First-principles data

At the r2SCAN+rVV10 level, the reaction [C5H7O2]* + Mo(cht)(CO)3 → [C5H7O2]Mo(cht)(CO)2* + CO (Mo(cht)(CO)3 = tricarbonyl(cycloheptatriene)molybdenum) at a full inhibitor layer of acetylacetone (enol) (bound by Hacac → C5H7O2* + ½ H2; 3.4 per nm²) on bare TiN(100) surface (cell footprint 1.78 nm²) (remark: not checked against measurements; from a constrained structure, not a true saddle) shows a ΔETS (vs. separated reactants) of 4.60 eV.
At the transition-state theory on optB88-vdW//r2SCAN+rVV10 level, the reaction [C6H5N]H* + HfCp(NMe2)3 → [C6H5N]Hf(C5H5)(NMe2)2* + HNMe2 (HfCp(NMe2)3 = (cyclopentadienyl)tris(dimethylamido)hafnium) at a full inhibitor layer of aniline (bound by aniline → C6H6N* + ½ H2; 2.7 per nm²) on bare W(110) slab (1.48 nm² slab cell, gas phase at 10 Pa) (remark: not checked against measurements; with estimated vibrations) shows a log10 of the forward rate constant from the adsorbed state (s⁻¹) at 250 °C of -6.0.
At the transition-state theory on rev-vdW-DF2//r2SCAN+rVV10 level, the reaction [C4H9S]* + SiH(NMe2)3 → NMe2* + [C4H9S]SiH(NMe2)2 (SiH(NMe2)3 = tris(dimethylamino)silane) at a full inhibitor layer of butanethiol (bound by BuSH → C4H9S* + ½ H2; 6.1 per nm²), less one molecule per cell, on bare Cu(111) (1.48 nm² cell, gas at 10 Pa) (remark: not checked against measurements; from a constrained structure, not a true saddle; the final products' energy is unknown; with estimated vibrations) shows a log10 of the site-normalised net rate (s⁻¹) at 150 °C, parallel reactions not considered of -40.5, a log10 of the site-normalised net rate (s⁻¹) at 250 °C, parallel reactions not considered of -33.2 and a log10 of the site-normalised net rate (s⁻¹) at 350 °C, parallel reactions not considered of -28.2.
At the rev-vdW-DF2//r2SCAN+rVV10 level, the reaction WF6 → WF5* + F* at a full inhibitor layer of (dimethylamino)trimethylsilane (bound by SiMe3(NMe2) + H* → SiC3H9* + C2H7N; 2.7 per nm²) on a-Al2O3 slab with 7.2 surface OH per nm² (cell footprint 1.11 nm²) (remark: not checked against measurements; one patch of a glass that a learned potential made; the slab has a lower form) shows a ΔETS (vs. separated reactants) of 1.12 eV, an activation energy from the adsorbed state of 1.34 eV, a transition-state destabilization by the inhibitor (positive if raised), inhibited minus uninhibited surface at their respective best sites of 2.22 eV and a reaction energy to the adsorbed products, relative to the separated reactants of 0.94 eV.
According to transition-state theory on rev-vdW-DF2//r2SCAN+rVV10, the reaction ZnEt2 → C4H9Zn* + H* (by C-H scission; ZnEt2 = diethylzinc) at a full inhibitor layer of butanethiol (bound by BuSH → C4H9S* + ½ H2; 5.9 per nm²), less one molecule per cell, on bare Mo(110) (1.54 nm² cell, gas at 10 Pa) (remark: not checked against measurements; from a constrained structure, not a true saddle; other bonds change too; the top may be a constrained point on the way into the layer; with estimated vibrations) has a log10 of the site-normalised net rate (s⁻¹) at 150 °C, parallel reactions not considered of -1.7, a log10 of the site-normalised net rate (s⁻¹) at 250 °C, parallel reactions not considered of -1.5 and a log10 of the site-normalised net rate (s⁻¹) at 350 °C, parallel reactions not considered of -1.4.
At the r2SCAN+rVV10 level, tetrakis(dimethylamido)hafnium adsorbed on a full inhibitor layer of pinacolborane (bound by HBpin + H* → BC6H12O2* + H2; 3.3 per nm²) on a-HfO2 slab with 6.7 surface OH per nm² (cell footprint 1.19 nm²) (remark: not checked against measurements; one patch of a glass that a learned potential made) shows an adsorption energy of the intact molecule, negative when bound of -0.67 eV.
According to optB88-vdW//r2SCAN+rVV10, the reaction Cl* + Hf(NEtMe)4 → NEtMe* + HfCl(NEtMe)3 (Hf(NEtMe)4 = tetrakis(ethylmethylamido)hafnium) on silicon (100) surface, 2×1 dimer reconstruction, with one chlorine atom on each dimer atom (cell footprint 1.18 nm²) (remark: not checked against measurements; the gaseous product is hardly bound there) has a reaction energy to the adsorbed products, relative to the separated reactants of 0.00 eV.
According to optB88-vdW//r2SCAN+rVV10, the reaction Hf(NEtMe)4 → Hf(NEtMe)3* + NEtMe* (Hf(NEtMe)4 = tetrakis(ethylmethylamido)hafnium) at a full inhibitor layer of pyridine (bound by pyridine → pyridine*; 2.5 per nm²) on bare Ru(0001) (1.57 nm² cell) (remark: not checked against measurements; an unconfirmed saddle; the inhibitors move aside, over an unknown barrier) has an activation energy from the adsorbed state of 1.23 eV.
At the transition-state theory on r2SCAN+rVV10 level, the reaction [C3H9O3Si]* + HfCl4 → Cl* + [C3H9O3Si]HfCl3* at a full inhibitor layer of trimethoxy(propyl)silane (bound by Si(nPr)(OMe)3 → SiC6H15O3* + ½ H2; 1.4 per nm²), less one molecule per cell, on bare Co(0001) (1.47 nm² cell, gas at 10 Pa) (remark: not checked against measurements; a higher saddle may lie on the way; from a constrained structure, not a true saddle; with estimated vibrations) shows a kB T² d ln k/dT for the reaction from the adsorbed state at 250 °C of 0.04 eV, a log10 of the prefactor of the reaction from the adsorbed state in s⁻¹ at 250 °C of 13.1, a log10 of the forward rate constant from the adsorbed state (s⁻¹) at 250 °C of 12.8, a log10(k_rev/s⁻¹) at 250 °C of 7.3 and a log10 of the reaction probability at 250 °C of 0.0.
According to HSE06-D3(BJ)//r2SCAN+rVV10, the reaction [C5H4N]H* + Ru(EtCp)2 → [C5H4N]Ru(EtCp)* + EtCpH (Ru(EtCp)2 = bis(ethylcyclopentadienyl)ruthenium) at a full inhibitor layer of pyridine (bound by pyridine → C5H4N* + H*; 2.0 per nm²) on amorphous MoO3 slab with a surface OH density of 4.1 per nm², modeling the native oxide on molybdenum (cell footprint 1.46 nm²) (remark: not checked against measurements; a structure isn't fully relaxed; from a constrained structure, not a true saddle; its electronic state is in doubt; one patch of a glass that a learned potential made) has a ΔETS (vs. separated reactants) of 2.47 eV and an activation energy from the adsorbed state of 3.36 eV.
According to transition-state theory on rev-vdW-DF2//r2SCAN+rVV10, bis(ethylcyclopentadienyl)ruthenium adsorbed on a full inhibitor layer of acetylacetone (enol) (bound by Hacac + OH* → C5H7O2* + H2O; 2.5 per nm²), less one molecule per cell, on disordered RuO2 layer on Ru(0001), with 3.8 OH per nm² (a model of ruthenium's native oxide) (1.57 nm² cell, gas at 10 Pa) (remark: not checked against measurements; its electronic state is in doubt; one patch of a glass that a learned potential made; with estimated vibrations) has a log10 of the equilibrium site occupancy (fraction of sites) by the intact molecule at 250 °C, neglecting reactions of -4.5.
According to transition-state theory on rev-vdW-DF2//r2SCAN+rVV10, H2 adsorbed on a full inhibitor layer of acetic acid (bound by AcOH + OH* → C2H3O2* + H2O; 3.4 per nm²) on amorphous WO3, OH coverage 4.1 nm⁻² (native WOx model) (1.46 nm² slab cell, gas phase at 10 Pa) (remark: r2SCAN+rVV10 missed its lab check on layers' densities and losses; one patch of a glass that a learned potential made; the reference surface relaxed to a lower form) has a log10 of the equilibrium site occupancy (fraction of sites) by the intact molecule at 250 °C, neglecting reactions of -7.3.
At the r2SCAN+rVV10 level, the reaction N-H* + Ru(tmm)(CO)3 → N-Ru(CO)3(tmm·H)* (Ru(tmm)(CO)3 = tricarbonyl(trimethylenemethane)ruthenium) at a full inhibitor layer of phenol (bound by phenol → C6H5O* + H*; 1.7 per nm²), less one molecule per cell, on amorphous Si3N4 film surface with NH2 and NH site densities of 4.3 and 4.3 nm⁻², respectively (cell footprint 1.16 nm²) (remark: not checked against measurements; its edge-sharing tetrahedra may be unusually reactive; one patch of a glass that a learned potential made; the slab has a lower form) shows a reaction energy to the adsorbed products, relative to the separated reactants of -0.37 eV.
At the HSE06-D3(BJ)//r2SCAN+rVV10 level, the reaction Cl* + HfCp(NMe2)3 → NMe2* + Hf(C5H5)Cl(NMe2)2 (HfCp(NMe2)3 = (cyclopentadienyl)tris(dimethylamido)hafnium) on α-cristobalite SiO2(101) slab terminated with chlorine at 4.9 atoms/nm² (cell footprint 1.63 nm²) (remark: r2SCAN+rVV10 missed its lab check on barriers; a lower path may exist) shows an activation energy from the adsorbed state of 0.94 eV and a ΔETS (vs. separated reactants) of 0.22 eV.
According to r2SCAN+rVV10, the reaction O-H* + HfCl4 → O-HfCl3* + HCl at a full inhibitor layer of (dimethylamino)trimethylsilane (bound by SiMe3(NMe2) + H* → SiC3H9* + C2H7N; 3.3 per nm²), less one molecule per cell, on Si0.5Ge0.5(100) with OH on the Si end and H on the Ge end of each dimer, placed on alternate sides of the row (cell footprint 1.22 nm²) (remark: not checked against measurements; one random arrangement of the alloy) has a ΔETS (vs. separated reactants) of -0.28 eV, an activation energy from the adsorbed state of 0.83 eV, a transition-state destabilization by the inhibitor (positive if raised), inhibited minus uninhibited surface at their respective best sites of 0.20 eV, a reaction energy to the adsorbed products, relative to the separated reactants of -0.41 eV and a reaction energy between isolated reactants and isolated products of -0.16 eV.